First-principles data

DFT (r2SCAN) predicts that TlAsS2 [P-1] has a mass per unit volume of 5.16 g/cm^3 and a cohesive energy Ec of 3.02 eV/atom. In the lab, TlAsS2 (phase not stated) shows a density of 5.53 g/cm³.
DFT (r2SCAN) gives BiSn4PTe4 [R3m] a mass per unit volume of 6.61 g/cm^3, a cohesive energy Ec of 2.95 eV/atom and a density of states at the Fermi level of 0.02 per eV per atom.
DFT (r2SCAN) gives beryllium tungsten nitride (Be3WN4) [P-43m] a mass per unit volume of 6.20 g/cm^3, an E_hull (compound itself excluded from the hull) of 21 meV/atom and a cohesive energy Ec of 5.77 eV/atom.
r2SCAN+rVV10 gives HfMo2O8 [P213] a mass per unit volume of 4.35 g/cm^3, an E_hull (compound itself excluded from the hull) of 38 meV/atom and a cohesive energy Ec of 6.31 eV/atom.